DFT results

[G0W0 from r2SCAN, with the vacuum from r2SCAN] La4Y2O9 (space group C2/m), (001) surface (remark: about 0.4 eV less on a face of like energy): G₀W₀ ionization energy (IE) of the lowest-energy facet = 6.76 eV
[band alignment in G0W0 (on r2SCAN's bands)] beta-Sr2SiO4 (space group P21/c), (001) surface plane (remark: about 1.3 eV more on a face of like energy): G₀W₀ ionization energy (IE) of the lowest-energy facet = 6.19 eV, electron affinity χ of the lowest-energy surface from G_0W_0 = -1.40 eV
[band alignment in G0W0 (on r2SCAN's bands)] B2 CsI, (110) surface plane: G₀W₀ ionization energy (IE) of the lowest-energy facet = 7.06 eV, electron affinity χ of the lowest-energy surface from G_0W_0 = 0.73 eV [lab value: CsI (Pm-3m): ionisation energy 6.45 eV (photoelectric threshold), electron affinity 0.1 eV]
[band alignment in G0W0 (on r2SCAN's bands)] rubidium scandium tungsten oxide RbScW2O8 (space group P2/c), (010) surface plane: G₀W₀ ionization energy (IE) of the lowest-energy facet = 8.07 eV, electron affinity from one-shot GW = 2.73 eV
[band alignment in G0W0 (on r2SCAN's bands)] Li3Ba3Sm2ScO9 (space group C2/c), (011) surface plane (remark: 4f levels left out): G₀W₀ ionization energy (IE) of the lowest-energy facet = 6.21 eV, electron affinity from one-shot GW = 1.13 eV
[band alignment in G0W0 (on r2SCAN's bands)] RbAt (space group Pm-3m), (110) surface: G₀W₀ ionization energy (IE) of the lowest-energy facet = 6.56 eV, electron affinity χ of the lowest-energy surface from G_0W_0 = 1.82 eV
[band alignment in G0W0 (on r2SCAN's bands)] CsGa(SeO4)2 (space group P-3), (0001) surface plane: G₀W₀ ionization energy (IE) of the lowest-energy facet = 7.71 eV, electron affinity χ of the lowest-energy surface from G_0W_0 = 1.06 eV
[band alignment in G0W0 (on r2SCAN's bands)] K6MgTa2(PO4)6 (space group P-3), (0001) surface plane: G₀W₀ ionization energy (IE) of the lowest-energy facet = 7.43 eV, electron affinity χ of the lowest-energy surface from G_0W_0 = 0.54 eV
[G0W0 from r2SCAN, with the vacuum from r2SCAN] CaAlSiN3 (space group Cc), (010) surface plane: G₀W₀ ionization energy (IE) of the lowest-energy facet = 6.19 eV, electron affinity χ of the lowest-energy surface from G_0W_0 = 0.57 eV
[G0W0 from r2SCAN, with the vacuum from r2SCAN] YAl(BO3)2 (space group R-3), (10-14) surface: G₀W₀ ionization energy (IE) of the lowest-energy facet = 9.22 eV, electron affinity χ of the lowest-energy surface from G_0W_0 = 0.41 eV
[band alignment in G0W0 (on r2SCAN's bands)] Ho2(SeO3)3 (space group P63/m), (10-11) surface plane (remark: 4f levels left out): G₀W₀ ionization energy (IE) of the lowest-energy facet = 8.80 eV, electron affinity χ of the lowest-energy surface from G_0W_0 = 1.16 eV
[band alignment in G0W0 (on r2SCAN's bands)] barium tungsten oxide Ba3WO6 (space group Fm-3m), (110) surface plane (remark: the crystal distorts in a learned potential): G₀W₀ ionization energy (IE) of the lowest-energy facet = 6.32 eV, electron affinity χ of the lowest-energy surface from G_0W_0 = 1.81 eV
[band alignment in G0W0 (on r2SCAN's bands)] Li3Ba3YSc2O9 (space group C2221), (110) surface plane: G₀W₀ ionization energy (IE) of the lowest-energy facet = 5.19 eV, electron affinity from one-shot GW = 0.07 eV
[G0W0 from r2SCAN, with the vacuum from r2SCAN] magnesium scandium aluminum oxide Mg2ScAlO5 (space group Cmcm), (130) surface plane: G₀W₀ ionization energy (IE) of the lowest-energy facet = 7.29 eV, electron affinity χ of the lowest-energy surface from G_0W_0 = 0.35 eV
[band alignment in G0W0 (on r2SCAN's bands)] Ra2PO2N2H (space group P212121), (001) surface (remark: about 1.1 eV more on a face of like energy): G₀W₀ ionization energy (IE) of the lowest-energy facet = 4.03 eV, electron affinity from one-shot GW = -1.05 eV
[band alignment in G0W0 (on r2SCAN's bands)] SrTeO3 (space group P21/c), (100) surface plane: G₀W₀ ionization energy (IE) of the lowest-energy facet = 7.03 eV, electron affinity χ of the lowest-energy surface from G_0W_0 = 1.10 eV
[band alignment in G0W0 (on r2SCAN's bands)] Cs3K3Ba4Ta2O12 (space group F222), (103) surface plane: G₀W₀ ionization energy (IE) of the lowest-energy facet = 3.68 eV, electron affinity from one-shot GW = -0.46 eV
[band alignment in G0W0 (on r2SCAN's bands)] KLiBa2Th4N3F13 (space group Cmmm), (001) surface: G₀W₀ ionization energy (IE) of the lowest-energy facet = 2.76 eV, electron affinity from one-shot GW = -2.80 eV
[G0W0 from r2SCAN, with the vacuum from r2SCAN] Na2Th8(CN2)5N8 (space group R-3m), (0001) surface: G₀W₀ ionization energy (IE) of the lowest-energy facet = 2.62 eV, electron affinity from one-shot GW = -0.43 eV
[band alignment in G0W0 (on r2SCAN's bands)] Na2SeO4 (space group Fddd), (011) surface: G₀W₀ ionization energy (IE) of the lowest-energy facet = 7.78 eV, electron affinity from one-shot GW = 0.34 eV
[band alignment in G0W0 (on r2SCAN's bands)] BaGe(BO3)2 (space group R-3), (10-14) surface: G₀W₀ ionization energy (IE) of the lowest-energy facet = 8.68 eV, electron affinity χ of the lowest-energy surface from G_0W_0 = 1.27 eV
[band alignment in G0W0 (on r2SCAN's bands)] magnesium beryllium sulfide MgBeS2 (space group I-42d), (110) surface plane: G₀W₀ ionization energy (IE) of the lowest-energy facet = 7.79 eV, electron affinity from one-shot GW = 2.69 eV
[band alignment in G0W0 (on r2SCAN's bands)] Sr3AlO4F (space group Pnma), (010) surface (remark: about 0.4 eV more on a face of like energy): G₀W₀ ionization energy (IE) of the lowest-energy facet = 5.10 eV, electron affinity χ of the lowest-energy surface from G_0W_0 = -1.97 eV
[band alignment in G0W0 (on r2SCAN's bands)] potassium molybdenum sulfide K2Mo3S13 (space group P31m), (10-10) surface plane (remark: a learned potential puts a cut that couldn't be used 0.07 J/m² lower): G₀W₀ ionization energy (IE) of the lowest-energy facet = 5.93 eV, electron affinity from one-shot GW = 3.16 eV
[band alignment in G0W0 (on r2SCAN's bands)] silver zinc gallium sulfide AgZnGaS3 (space group Cm), (010) surface plane: G₀W₀ ionization energy (IE) of the lowest-energy facet = 6.54 eV, electron affinity from one-shot GW = 4.39 eV
[band alignment in G0W0 (on r2SCAN's bands)] InPO3 (space group P21), (001) surface plane: G₀W₀ ionization energy (IE) of the lowest-energy facet = 6.52 eV, electron affinity from one-shot GW = 2.19 eV
[band alignment in G0W0 (on r2SCAN's bands)] barium strontium beryllium oxide Ba2SrBeO4 (space group C2/c), (101) surface plane (remark: about 1.2 eV less on a face of like energy): G₀W₀ ionization energy (IE) of the lowest-energy facet = 4.76 eV, electron affinity from one-shot GW = -0.12 eV
[band alignment in G0W0 (on r2SCAN's bands)] lithium magnesium oxide Li2MgO2 (space group P63/mmc), (0001) surface plane (remark: from the mean of two faces 1.9 eV apart; the crystal distorts in a learned potential): G₀W₀ ionization energy (IE) of the lowest-energy facet = 6.79 eV, electron affinity χ of the lowest-energy surface from G_0W_0 = 0.01 eV
[band alignment in G0W0 (on r2SCAN's bands)] strontium tungsten nitride Sr3WN4 (space group Pmn21), (110) surface plane (remark: about 0.5 eV more on a face of like energy): G₀W₀ ionization energy (IE) of the lowest-energy facet = 3.17 eV, electron affinity from one-shot GW = -0.17 eV
[band alignment in G0W0 (on r2SCAN's bands)] Y2O2(CO3) (space group C2/c), (001) surface plane: G₀W₀ ionization energy (IE) of the lowest-energy facet = 7.94 eV, electron affinity χ of the lowest-energy surface from G_0W_0 = 0.88 eV
[band alignment in G0W0 (on r2SCAN's bands)] Ra2Ba2O(O2)3 (space group Pmma), (401) surface plane (remark: the crystal distorts in a learned potential): G₀W₀ ionization energy (IE) of the lowest-energy facet = 4.87 eV, electron affinity from one-shot GW = 0.28 eV
[G0W0 from r2SCAN, with the vacuum from r2SCAN] Ba12SrO6(O2)7 (space group I4/mmm), (001) surface plane (remark: from the mean of two faces 1.0 eV apart; the crystal distorts in a learned potential): G₀W₀ ionization energy (IE) of the lowest-energy facet = 4.44 eV, electron affinity from one-shot GW = 0.86 eV